First-principles data

Formula  Symmetry  Case  Functional  Remark  Result  experiment
K2SiP2  Ibam  -  HSE06  -  calculated largest energy gap near the Fermi level 1.986 eV; calculated energy separation between the highest filled and lowest empty states 1.986 eV  -
hexagonal Y<sub>2</sub>CS  P6<sub>3</sub>/mmc  substitutional N impurity at the C site, 1 out of 8  r2SCAN+SOC  -  calculated largest energy gap near the Fermi level 0.290 eV; calculated energy separation between the highest filled and lowest empty states 0.000 eV  -
Mg2ZnTe3  Cc  -  SOGGA  -  calculated largest energy gap near the Fermi level 1.943 eV; calculated energy separation between the highest filled and lowest empty states 1.943 eV  -
rhombohedral Ca<sub>4</sub>IrO<sub>6</sub>  R-3c  substitutional Bi impurity at the Ir site, 1 out of 4  optB88-vdW  -  calculated largest energy gap near the Fermi level 1.774 eV; calculated energy separation between the highest filled and lowest empty states 0.000 eV  -
trigonal TiSn<sub>4</sub>S<sub>2</sub>Se<sub>8</sub>  P3m1  -  HSE06+D3(BJ)  -  calculated largest energy gap near the Fermi level 0.776 eV; calculated energy separation between the highest filled and lowest empty states 0.776 eV  -
monoclinic Sn<sub>3</sub>Ge<sub>2</sub>Si<sub>7</sub>  Pm  substitutional C impurity at the Ge site (next to 2 Si and 2 Sn), 1 out of 4  HSE06  -  calculated largest energy gap near the Fermi level 0.215 eV; calculated energy separation between the highest filled and lowest empty states 0.215 eV  -
perovskite YTiO<sub>3</sub>  Pnma  -  GAM  -  calculated largest energy gap near the Fermi level 2.897 eV; calculated energy separation between the highest filled and lowest empty states 0.000 eV  band gap = 1.0 eV (Mott gap, approximate)
monoclinic ZrSe<sub>2</sub>Br<sub>2</sub>  C2/m  -  vdW-DF2  -  calculated largest energy gap near the Fermi level 1.218 eV; calculated energy separation between the highest filled and lowest empty states 1.218 eV  -
In2Al2PAs3  Amm2  Ge substituting for As (site 1 of 2), 1 in 12  HSE06  -  calculated largest energy gap near the Fermi level 1.238 eV; calculated energy separation between the highest filled and lowest empty states 0.000 eV  -
Rb2NaMnO4  P21/m  Re substituting for Mn, 1 in 4  HSE06  -  calculated largest energy gap near the Fermi level 2.362 eV; calculated energy separation between the highest filled and lowest empty states 2.362 eV; M<sub>tot</sub> per cell 6 Bohr magnetons; highest spin magnetic moment among all atomic sites 1.641 Bohr magnetons  -
monoclinic HfGe<sub>3</sub>O<sub>8</sub>  P2/m  neutral vacant O site (site 4 of 4), simulation box of 48 atoms  HSE06  -  calculated largest energy gap near the Fermi level 2.668 eV; calculated energy separation between the highest filled and lowest empty states 2.668 eV  -
cubic MgAc<sub>2</sub>NiO<sub>6</sub>  Fm-3m  substitutional N impurity at the O site, 1 out of 24  HSE06  doubtful: the run may have ended in a false, metastable or unconverged electronic or spin state  calculated largest energy gap near the Fermi level 1.175 eV; calculated energy separation between the highest filled and lowest empty states 0.000 eV  -
triclinic Tl<sub>3</sub>TiOF<sub>5</sub>  P1  substitutional Zr impurity at the Ti site, 1 out of 4  PBEsol  -  calculated largest energy gap near the Fermi level 3.274 eV; calculated energy separation between the highest filled and lowest empty states 3.274 eV  -
monoclinic SrYCuS<sub>3</sub>  P2<sub>1</sub>/m  neutral vacant Y site, simulation box of 36 atoms  vdW-DF3-opt2  -  calculated largest energy gap near the Fermi level 1.210 eV; calculated energy separation between the highest filled and lowest empty states 0.000 eV  -
1T-PtS<sub>2</sub>  -  substitutional Pd impurity at the Pt site, 16.7% Pd substitution  DD-RSH-CAM  -  calculated largest energy gap near the Fermi level 0.822 eV; calculated energy separation between the highest filled and lowest empty states 0.822 eV  undoped PtS2 (P-3m1): band gap = 0.95 eV (layer-type structure)
LaLuO3  Pnma  S substituting for O (4-fold site), 1 in 24  HISS  -  calculated largest energy gap near the Fermi level 6.395 eV; calculated energy separation between the highest filled and lowest empty states 6.395 eV  undoped LaLuO3 (perovskite, Pnma): optical gap = 5.6 eV
pyrochlore-type In<sub>2</sub>Si<sub>2</sub>O<sub>7</sub>  -  substitutional Cr impurity at the Si site, 1 out of 8  HSE06  doubtful  calculated largest energy gap near the Fermi level 2.316 eV  -
orthorhombic BaTiO<sub>3</sub>  C222<sub>1</sub>  substitutional Rb impurity at the Ba site (site 2 of 2), 1 out of 6  TASK  -  calculated largest energy gap near the Fermi level 1.903 eV; calculated energy separation between the highest filled and lowest empty states 0.792 eV  undoped BaTiO3 (P4mm): band gap = 3.05 eV (ceramic, 298 K)
orthorhombic CaCoOS  Cmc2<sub>1</sub>  neutral interstitial Co, simulation box of 32 atoms  Hartree-Fock  -  calculated largest energy gap near the Fermi level 5.278 eV; calculated energy separation between the highest filled and lowest empty states 4.658 eV  -
rhombohedral BiFeO<sub>3</sub>  R3c  substitutional Nb impurity at the Bi site, 1 out of 8  r²SCAN  -  calculated largest energy gap near the Fermi level 1.507 eV; calculated energy separation between the highest filled and lowest empty states 0.000 eV  -
Sr2VPO7  Cm  La substituting for Sr, 1 in 6  PBEsol  -  calculated largest energy gap near the Fermi level 3.361 eV; calculated energy separation between the highest filled and lowest empty states 0.000 eV  -
monoclinic Mg<sub>2</sub>MnO<sub>3</sub>  C2/m  substitutional In impurity at the Mg site, 1 out of 8  GAM  -  calculated largest energy gap near the Fermi level 1.284 eV; calculated energy separation between the highest filled and lowest empty states 0.000 eV  -
orthorhombic Ga<sub>2</sub>BN<sub>3</sub>  Imm2  neutral vacant N site (next to 1 B), simulation box of 30 atoms  sX-LDA  -  calculated largest energy gap near the Fermi level 2.273 eV; calculated energy separation between the highest filled and lowest empty states 0.603 eV; M<sub>tot</sub> per cell 1 Bohr magnetons; highest spin magnetic moment among all atomic sites 0.221 Bohr magnetons  -
γ-TeO<sub>2</sub>  P2<sub>1</sub>2<sub>1</sub>2<sub>1</sub>  substitutional H impurity at the O site (next to 1 Te), 1 out of 16  PBEsol  -  calculated largest energy gap near the Fermi level 1.655 eV; calculated energy separation between the highest filled and lowest empty states 0.072 eV  undoped TeO2 (amorphous): optical gap = 3.79 eV (UV optical absorption)
Cd2SnSiO6  R3  Sb substituting for Sn, 1 in 4  r²SCAN  -  calculated largest energy gap near the Fermi level 2.085 eV; calculated energy separation between the highest filled and lowest empty states 0.000 eV  -
berndtite (SnS<sub>2</sub>)  P-3m1  substitutional Bi impurity at the Sn site, 1 out of 9  r2SCAN+rVV10  doubtful  calculated largest energy gap near the Fermi level 0.942 eV  undoped SnS2 (2H, P-3m1): band gap = 2.2 eV (indirect)
MnHfF6  Fm-3m  neutral Hf-on-Mn antisite, 32-atom cell  LDA  doubtful  calculated largest energy gap near the Fermi level 1.595 eV; calculated energy separation between the highest filled and lowest empty states 0.000 eV  -
Cs3TeO3F3  R3  Cl substituting for F, 1 in 9  AM05  -  calculated largest energy gap near the Fermi level 2.502 eV; calculated energy separation between the highest filled and lowest empty states 2.502 eV  -
rhombohedral KBi<sub>2</sub>SbO<sub>6</sub>  R3  substitutional As impurity at the Sb site, 1 out of 4  HISS  doubtful: the cells may differ in a second way, such as a distortion that only some of them made, so their differences needn't come from the stated change  calculated largest energy gap near the Fermi level 4.877 eV; calculated energy separation between the highest filled and lowest empty states 4.877 eV  -
rhombohedral ordered Mg<sub>0.25</sub>Cd<sub>0.75</sub>S<sub>0.25</sub>Te<sub>0.75</sub>  R3m  neutral vacant Cd site (next to 1 S and 3 Te), simulation box of 32 atoms  DD-r2SCANH  doubtful: the moment doesn't fit the electron count, so bands are partly filled on this k-mesh  calculated largest energy gap near the Fermi level 1.151 eV; calculated energy separation between the highest filled and lowest empty states 0.000 eV; M<sub>tot</sub> per cell 1 Bohr magnetons; highest spin magnetic moment among all atomic sites 0.140 Bohr magnetons  -
rhombohedral Ga<sub>4</sub>Al<sub>3</sub>P<sub>2</sub>As<sub>5</sub>  R3m  substitutional In impurity at the Ga site (site 3 of 4), 1 out of 12  HSE06  -  calculated largest energy gap near the Fermi level 1.640 eV; calculated energy separation between the highest filled and lowest empty states 1.640 eV  -
monoclinic Sr<sub>2</sub>Sn<sub>3</sub>O<sub>8</sub>  C2/m  substitutional Br impurity at the O site (site 2 of 3), 1 out of 16  HSE06  -  calculated largest energy gap near the Fermi level 3.500 eV; calculated energy separation between the highest filled and lowest empty states 0.000 eV  -